Simulation summary

According to optB86b-vdW on r2SCAN geometries, interstitial Ru in Zr [P63/mmc] (remark: not checked against measurements) has an impurity formation energy of Ru with μ_Ru = E_bulk(Ru) of 0.82 eV.

According to ωB97M-V//ωB97X-D3(BJ), the gas-phase abstraction TaH3Cp2 + H → TaH2Cp2 + H2 has an Eckart tunneling coefficient of the highest-lying transition state at 100 °C of 1, an Eckart tunneling coefficient of the highest-lying transition state at 200 °C of 1, an Eckart tunneling coefficient of the highest-lying transition state at 300 °C of 1 and an Eckart tunneling coefficient of the highest-lying transition state at 400 °C of 1.

According to transition-state theory on HSE06-D3(BJ)//r2SCAN+rVV10 with a CCSD(T) cluster correction, the etch step (*N)2(*NH)Si(CH3) + H2O(g) → (*N)2Si(CH3)(OH)···*NH2 (H2O adding across the Si-N back bond (to *NH)) on β-Si3N4(0001) with 6.0 NH2 and 6.0 NH per nm² (1.50 nm² cell) (remark: r2SCAN+rVV10 missed its lab check on barriers) has a decadic logarithm of the barrier-crossing frequency per vacant site in s⁻¹ from the gas at 1 Torr and 25 °C of -29.1, a decadic logarithm of the barrier-crossing frequency per vacant site in s⁻¹ from the gas at 1 Torr and 250 °C of -16.0, a decadic logarithm of the barrier-crossing frequency per vacant site in s⁻¹ from the gas at 1 Torr and 600 °C of -8.9, a base-10 logarithm of the first-order rate constant in s⁻¹ for reaction of the adsorbed reactant at 25 °C of -25.5, a base-10 logarithm of the first-order rate constant in s⁻¹ for reaction of the adsorbed reactant at 250 °C of -9.4 and a base-10 logarithm of the first-order rate constant in s⁻¹ for reaction of the adsorbed reactant at 600 °C of -0.8.

At the HSE06 on r2SCAN+rVV10 geometries level, charge-compensated Gd-doped tetragonal Hf0.5Zr0.5O2 (P42/nmc) with Gd on 12.5% of cation sites and vacancies on 3.12% of O sites (epitaxially strained to the (111) plane of the polar phase at 0% biaxial strain, in its own lowest-energy orientation, single Hf14Zr14Gd4O62 SQS) (remark: not checked against measurements; the tetragonal cell is distorted, and is tetragonal only on average; nearer to cubic than to tetragonal; 4f levels left out) shows a calculated E_g (counting any defect levels) of 5.6 eV.

At the LC-ωPBE-D3(BJ)/SMD//B3LYP-D4 with no outer waters level, the aqueous conversion of [SiO2F2]²⁻ (tetrahedral, singlet) to [SiF2(OH)4]²⁻ (octahedral, singlet) (any H2O consumed or released counted as liquid water) (remark: not checked against measurements) shows a ΔG⦵ at 25 °C of 10.3 kJ mol⁻¹.

At the r2SCAN+rVV10//rev-vdW-DF2 level, (CH3)2NNH2 on the (110) surface of molybdenum (remark: the same calculation in rev-vdW-DF2 missed its lab check) shows a ΔE_ads (negative for stable adsorption) of -1.97 eV and an energy of formation from CH4(g), NH3(g) and H2(g) of 1.78 eV.

According to r2SCAN on HSE06 geometries, the carbon–carbon complex (C_O–C_O) in monoclinic HfO2 [P21/c] (charge -1, spin 1/2, on the O site with 4 Hf at a mean 2.20 Å and the O site with 3 Hf at a mean 2.08 Å, about C1 symmetry, nucleus: C with 1 C at 1.47 Å and 4 Hf at 2.12 to 2.35 Å, part of the defect, 1.47 Å from the atom with the most spin) (remark: in a test radical the isotropic part was over 25% off the all-electron value) has an isotropic ¹³C hyperfine coupling constant of 9.76 MHz and a dipolar ¹³C hyperfine coupling constant T (A∥ = a_iso + 2T) of 16.9 MHz.

According to rev-vdW-DF2, gaseous In2(C4H10N2O2)(Me)4 (C4H10N2O2 has SMILES CN([O-])CCN(C)[O-]) (from the crystal with space group Pbcn, 4 formula units per primitive cell, hypothetical packing copied from the Ga analogue) has a dipole moment μ of 3.32 D, an average In-O bond distance of 2.153 Å, an average In-C bond distance of 2.169 Å and an average In-N bond distance of 2.330 Å.

At the optB88-vdW//rev-vdW-DF2 level, the reaction SiI* → I* + Si* on Si-terminated hexagonal MoSi2(10-11) (remark: the same calculation in rev-vdW-DF2 missed its lab check; the barrier may be too low, as DFT didn't follow the whole path) shows an intrinsic activation energy of the surface step, from the adsorbed reactant of 0.39 eV.

At the optB88-vdW//rev-vdW-DF2 level, the reaction Ru(Me-amd)(CO)2* → Ru(CO)2* + Me-amd* on Ru(0001) (Me-amd: N,N'-dimethylacetamidinate) (remark: the same calculation in rev-vdW-DF2 missed its lab check; DFT didn't follow the whole path) shows an intrinsic activation energy of the surface step, from the adsorbed reactant of 1.10 eV.

At the r2SCAN+rVV10 level, the reaction 1/2 S2(g) → S(surface) on clean Cu(110) surface after uptake of 8.4 S atoms/nm² (surface unit cell of 0.72 nm²) (remark: this method missed its lab check; a rebuilt layer, which a real surface needn't reach) shows a mean reaction energy between zero coverage and this coverage of -2.30 eV and an average reaction energy from 5.6 per nm² to this coverage of -1.55 eV.

At the HSE06-D3(BJ)//r2SCAN+rVV10 with a CCSD(T) cluster correction level, the etch step (*Si)2(*SiCl)Si• + C2F6(g) → (*Si)2(*SiCl)SiF + CF3(CF2)(g) (the dangling bond taking F from C2F6) on Si(100)-(2×1), with one Cl on each dimer atom (1.18 nm² cell) (remark: not checked against measurements) shows an E_ads before reaction (negative = bound) of -0.17 eV, an E_rxn, isolated reactants to isolated products of -0.34 eV, a reaction energy before product desorption, relative to the separated reactants of -0.55 eV and an energy of the desorbed gaseous product relative to its adsorbed state of 0.21 eV.

At the PBEsol level, the band of the O-H stretch of OH bonded to Hf (the lower in wavenumber of 2 such; one mode per cell) at the reacting site after the step Hf-O-H* + SiH3(NiPr2) → Hf-O-SiH3* + HNiPr2 (earlier: HfCl4 binds at O-H and loses Cl as HCl, then H2O replaces the grafted group's Cl with OH, releasing HCl (three times)) on (101) surface of α-cristobalite SiO2 with 4.9 Q³ silanols/nm² (1.6 nm² supercell) (remark: not checked against measurements; the product may have lower forms; rough, from few k-points) shows an integrated IR absorption intensity per cell, summed over both in-plane polarisations of 46 km/mol.

At the r2SCAN+rVV10 with HSE06 band edges + a hydrogenic model with r2SCAN's band mass level, arsenic replacing selenium (As_Se) in 2H-WSe2 [P63/mmc] (growth conditions chosen to minimise the dopant's formation energy, chemical potentials of 0 eV (As) and -0.78 eV (Se) referenced to the elements) (remark: not checked against measurements) shows a formation energy at the VBM for charge state 0 of 0.96 eV.

At the r2SCAN+rVV10 on rescaled rev-vdW-DF2 geometries level, Mo in place of one Ti atom 4.5 Å below the Ti(0001) surface (remark: the same calculation in rev-vdW-DF2 missed its lab check on pure metals; magnetic, but relaxed without spin; run without spin, though it may be magnetic) shows an E_sub (Mo replacing Ti, solid Mo and Ti as references) of 0.53 eV.

At the r2SCAN+rVV10 level, MoF6 adsorbed on bare cubic TaN(100), distorted (coverage 0.65 per nm², reacted: split into MoF5 (on N and Ta) and F (on Ta), 1 Mo-F bond opened) (remark: this method missed its lab check; the thin slab distorts; the surface is metastable, as it has a lower form; other products may be lower) shows an adsorption energy with surface reaction, referenced to the gas-phase molecule (exothermic negative) of -5.89 eV.

According to DLPNO-CCSD(T)/CBS//B3LYP-D4 plus ωB97M-V/SMD solvation, the aqueous cleavage of the Si-C bond of Si(OH)3-C2H5 (a cluster model of a low-k film, as made or after a plasma) by HF (explicit solvation by 3 further H2O, 1 mol dm⁻³ etchant, by an associative mechanism) (remark: this method missed its lab check; the change with temperature is unreliable) has a log10 of the per-bond transition state theory rate in s⁻¹ at 80 °C in 1 M etchant of -14.0.

At the ωB97M-V//r2SCAN+rVV10 level, the reaction Zn(THF)* + 2 Cl* → Zn vacancy + ZnCl2(THF)(g) at a top Zn atom (originally bonded to 4 Cl) on δ-ZnCl2(100) (1.82 nm² cell) (remark: not checked against measurements) shows an energy to desorb the etch product of 2.45 eV.

At the r2SCAN with HSE06 band edges level, Hf on In's site in bixbyite In2O3 [Ia-3] (on the 24d site with 6 O neighbours at a mean 2.19 Å, in the growth that favours it most, with chemical potentials relative to the elements of -5.26 eV for Hf and -0.02 eV for In) (remark: not checked against measurements) shows a formation energy at the VBM for charge state +1 of -2.84 eV and a formation energy (E_F = E_g/2) of -1.54 eV.

At the r2SCAN level, an O atom (bonded to 1 In and 2 Ga; 2.94 Å from the defect) at an O vacancy holding one H (charge +1; as H on metal; the missing O was bonded to 1 Ga and 3 Zn; nearest metals Ga at 1.8 Å, Zn at 2.1 Å, Zn at 2.3 Å, Zn at 2.8 Å and Zn at 2.9 Å) in a-InGaZnO4 model prepared by cooling at 270 K/ps (remark: such values missed their lab check; a learned potential made the glass) shows a ¹⁷O C_Q of 5.12 MHz and a quadrupole asymmetry parameter η of 0.46.

At the vdW-DF2 level, SOCl2 adsorbate on the clean (111) surface of rhodium (coverage 1.01 per nm², reacted: split into SO (on Rh) and 2 × Cl (on Rh), 2 S-Cl bonds opened) (remark: the same calculation in r2SCAN+rVV10 missed its lab check; other products may be lower) shows an adsorption energy with surface reaction, referenced to the gas-phase molecule (exothermic negative) of -4.23 eV.

At the rev-vdW-DF2 with spin-orbit coupling level, a bilayer van der Waals heterostructure of WS2 on MoS2 with parallel alignment and AbA CaC stacking order (stacking read from the bottom up, capitals denote anions, lattice-matched by strain, electrostatically doped in a symmetric double-gate geometry, carrier temperature 300 K, ions clamped) (remark: not checked against measurements) shows a fraction of the 2DHG in layer 1 from the bottom at sheet density p_s = 3×10¹³ cm⁻² of 0.46, a fraction of the 2DHG in layer 2 from the bottom at sheet density p_s = 3×10¹³ cm⁻² of 0.54, a fraction of the 2DHG in layer 1 from the bottom at sheet density p_s = 1×10¹³ cm⁻² of 0.46, a fraction of the 2DHG in layer 2 from the bottom at sheet density p_s = 1×10¹³ cm⁻² of 0.54, a fraction of the 2DHG in layer 1 from the bottom at sheet density p_s = 0.3×10¹³ cm⁻² of 0.45 and a fraction of the 2DHG in layer 2 from the bottom at sheet density p_s = 0.3×10¹³ cm⁻² of 0.55.

According to LDA, layered hexagonal AlN constrained to remain unbuckled with In/(total cations) = 8.33% and the dopants filling entire cation rows along the c direction (Al44In4N48 periodic cell, no epitaxial constraint, relaxed lattice) (remark: not checked against measurements) has a relative energy with respect to the wurtzite phase of 255.7 meV per formula unit.

At the scalar-relativistic ωB97M-V level, the Zn + Sb system (two neutral atoms in free space) (lowest electronic state found, relative to the separated-atom limit) (remark: not checked against measurements) shows a pair potential V(r) at r = 1.3 Å of 43.30 eV, a pair potential V(r) at r = 1.4 Å of 28.24 eV, a pair potential V(r) at r = 1.5 Å of 18.50 eV, a pair potential V(r) at r = 1.6 Å of 12.10 eV, a pair potential V(r) at r = 1.8 Å of 4.989 eV and a pair potential V(r) at r = 2 Å of 1.874 eV.